rev-vdW-DF2 gives the band of the bend of OH bonded to Si (2 modes per cell) at the reacting site after the step O-H* + Si(nPr)Cl3 → O-Si(nPr)Cl2* + HCl on α-cristobalite SiO$_2$(101) with a single-silanol density of 4.9 nm⁻² (lateral cell size 1.6 nm²) (remark: such values missed their lab check in r2SCAN+rVV10; the product may have lower forms; less sure, as it couples to atoms that were held) a harmonic vibrational frequency (intensity-weighted average) of 852 cm-1.

r2SCAN+rVV10 predicts that the band of the twist of BH2 bonded to Ge and Si (mixed with the Ge-B stretch of BH2 bonded to Ge and Si; the higher in wavenumber of 2 such; one mode per cell) at the reacting site after the step BH3(g) + H* → BH2* + H2(g) (at a surface Ge atom next to Si) on Si(001)-2x1 with a chemisorbed H layer (lateral cell size 2.4 nm²) (remark: the product may have lower forms) has a harmonic wavenumber of 632 cm-1.

r2SCAN+rVV10 gives the band of the O-H stretch of OH bonded to Hf (one mode per cell) at the reacting site before the step O-H* + WF6 → O-WF5* + HF on hydroxylated monoclinic HfO$_2$($\bar{1}$11) with terminal and bridging OH densities of 2.3 and 2.3 nm⁻² respectively (lateral cell size 1.3 nm²) (remark: such values missed their lab check in r2SCAN+rVV10) a harmonic wavenumber of 3809 cm-1, a fundamental frequency in the Morse oscillator model of 3623 cm-1 and a harmonic wavenumber after deuteration (H → D) of 2772 cm-1.

PBEsol at r2SCAN's lattice predicts that the C$_{Si}$-C$_{Si}$ complex in β-trisilicon tetranitride in P6$_3$/m, #176 (charge +1, Cs symmetry, local vibrational mode: the 3rd highest of 5, in a phonon gap) (remark: its lab check passed, but had no case like this) has a harmonic wavenumber of 788 cm-1.